Crystal	Case	Method	Remark	log10 of the pre-exponential factor for the reaction from the adsorbed state in s⁻¹ at 250 °C	Decadic logarithm of the rate coefficient in s⁻¹ for reaction out of the adsorbed state at 250 °C
amorphous HfO₂ with 6.7 OH/nm²	reaction MoOCl4 → MoOCl4* (in which the surface's O-H bond parts), 1.19 nm² cell, gas at 10 Pa	transition-state theory on r2SCAN+rVV10	this method missed its lab check on sticking probabilities; a structure isn't fully relaxed; includes a rearrangement of the surface; its electronic state is in doubt; one patch of a glass that a learned potential made; other bonds change too; with estimated vibrations	12.1	-6.1